First-principles data

Co3Bi [I4/mmm]
functional: WC
net magnetization: 0.85 μ_B/atom